Sn2Pd2NbY (space group I-42d, #122) was studied in DFT (r2SCAN), where its formation energy equals -0.68 eV per atom.
Within DFT (r2SCAN), monoclinic sodium antimony disulfide (space group C2/c, #15) is found to have a formation energy of -0.81 eV per atom.
Within DFT (r2SCAN), Zr3La2Si4 (space group P2_1/c, #14) is found to have a formation energy of -0.86 eV per atom.
Within DFT (PBE), Be2Mg5B12 (space group R-3m, #166) is found to have a formation energy of -0.09 eV per atom.
SiClF3 (trifluorochlorosilane) (space group P2_1, #4) was studied in vdW-DF2, where its formation energy equals -2.77 eV per atom.
Eu2GeSe4 (space group P21) was studied in r2SCAN+rVV10, where its formation energy equals -1.46 eV per atom.
AcBC2N2 (space group P2_1/m, #11) was studied in DFT (PBEsol), where its formation energy equals -0.26 eV per atom.
PCl17 (space group R3) was studied in r2SCAN+D4, where its formation energy equals -0.40 eV per atom.